{"compound": "Ir8Rh2Co (001)", "space_group": "C2/m", "system": "5.8-Å-thick slab", "method": "HSE06", "electronic density of states near the Fermi level (within about 0.2 eV) [states/eV per atom]": 0.631, "near-EF spin polarization [%]": -6.52, "highest spin magnetic moment among all atomic sites [μB]": 2.370}
{"compound": "YIr2P2 (100)", "space_group": "P4/nmm", "system": "8.2-Å-thick slab", "method": "PBEsol", "electronic density of states near the Fermi level (within about 0.2 eV) [states/eV per atom]": 0.495}
{"compound": "Ta8Cr (110)", "space_group": "I4/mmm", "system": "13.8-Å-thick slab", "method": "r²SCAN+rVV10", "electronic density of states near the Fermi level (within about 0.2 eV) [states/eV per atom]": 1.232}
{"compound": "LuNiAl2", "space_group": "Cmcm", "system": "(110) surface, 11.1 Å film", "method": "LDA", "electronic density of states near the Fermi level (within about 0.2 eV) [states/eV per atom]": 0.623}
{"compound": "SrPdP", "space_group": "I41md", "method": "MS1", "electronic density of states near the Fermi level (within about 0.2 eV) [states/eV per atom]": 0.423}
{"compound": "Pt5Pd3 (110)", "space_group": "P4/mmm", "system": "7.8-Å-thick slab", "method": "r2SCAN", "electronic density of states near the Fermi level (within about 0.2 eV) [states/eV per atom]": 1.649}
{"compound": "YZn4Ga2", "space_group": "Cmmm", "method": "PBEsol", "electronic density of states near the Fermi level (within about 0.2 eV) [states/eV per atom]": 0.285}
{"compound": "FePt4 (110)", "space_group": "I4/m", "system": "13.0-Å-thick slab", "method": "HSE06", "electronic density of states near the Fermi level (within about 0.2 eV) [states/eV per atom]": 0.458, "near-EF spin polarization [%]": -35.19, "highest spin magnetic moment among all atomic sites [μB]": 3.767}
{"compound": "CoPtSi (110)", "space_group": "F-43m", "system": "9.6-Å-thick slab", "method": "MS-B86bl", "electronic density of states near the Fermi level (within about 0.2 eV) [states/eV per atom]": 0.551}
{"compound": "Sr3In2Sn2", "space_group": "Immm", "system": "(010) surface, 9.8 Å film", "method": "HSE06", "electronic density of states near the Fermi level (within about 0.2 eV) [states/eV per atom]": 0.431}
{"compound": "Fe8Zn (100)", "space_group": "I4/mmm", "system": "8.4-Å-thick slab", "method": "optPBE-vdW", "electronic density of states near the Fermi level (within about 0.2 eV) [states/eV per atom]": 1.110, "near-EF spin polarization [%]": -43.81, "highest spin magnetic moment among all atomic sites [μB]": 2.867}
{"compound": "Sc4SnBiN2", "space_group": "P-6m2", "method": "r²SCAN+D3(BJ)", "electronic density of states near the Fermi level (within about 0.2 eV) [states/eV per atom]": 0.447}
{"compound": "CoGaGe (110)", "space_group": "F-43m", "system": "7.9-Å-thick slab", "method": "BEEF-vdW", "electronic density of states near the Fermi level (within about 0.2 eV) [states/eV per atom]": 0.717}
{"compound": "Fe6Co", "space_group": "R-3m", "method": "HISS", "remark": "doubtful: the cells may be in different spin or electronic states, so their differences needn't come from the stated change", "electronic density of states near the Fermi level (within about 0.2 eV) [states/eV per atom]": 0.427, "near-EF spin polarization [%]": -60.69, "highest spin magnetic moment among all atomic sites [μB]": 3.075}
{"compound": "Fe4Ni", "space_group": "R-3m", "method": "BEEF-vdW", "electronic density of states near the Fermi level (within about 0.2 eV) [states/eV per atom]": 1.081, "near-EF spin polarization [%]": -72.09, "highest spin magnetic moment among all atomic sites [μB]": 2.609}
{"compound": "rock-salt indium(II) selenide (001)", "system": "17.4-Å-thick slab", "method": "HSE06", "electronic density of states near the Fermi level (within about 0.2 eV) [states/eV per atom]": 0.371}